Computed values

Within r2SCAN+rVV10, a loss peak (mostly the Si-H stretch of SiH2 bonded to two Si; the lower in wavenumber of 2 such) in the infrared difference spectrum (after less before, reacting groups only, field normal to the surface, 20 cm-1 line width) of the step H* + H* → H2(g) (with both atoms from the first of two neighbouring top atoms that aren't dimerised (SiH-H and SiH-H); each site atom also has an outer H) on H/Si(001)-(2×1) (slab model with a cell area of 2.4 nm²) (remark: the product may have lower forms) is found to have a band position (harmonic approximation) of 2154 cm^-1. The band of the bend of OH bonded to Si (the lower in wavenumber of 2 such; one mode per cell) at the reacting site after the step O-H* + SiH3(NiPr2) → O-SiH3* + HNiPr2 on alpha-cristobalite SiO<sub>2</sub> (101) surface carrying 4.9 × 10¹⁴ single silanols/cm² (slab model with a cell area of 1.6 nm²) was studied in PBEsol (remark: such values missed their lab check in r2SCAN+rVV10; the product may have lower forms; less sure, as it couples to atoms that were held), where its band position (harmonic approximation) equals 874 cm^-1. A Ge<sub>Si</sub>-H<sub>i</sub> pair in β-silicon nitride (charge +1, C1 symmetry, local vibrational mode: the 3rd highest of 4, a bend or wag of H across its bond to N) was studied in HSE06 at r2SCAN's lattice, where its harmonic wavenumber ν̃ equals 1372 cm^-1. The H<sub>i</sub> defect in ferroelectric orthorhombic hafnia (charge -1, C1 symmetry, local vibrational mode: the highest of 3) was studied in RPBE at r2SCAN's lattice, where its harmonic frequency calculated in the 96-atom host supercell with one k-point equals 1581 cm^-1.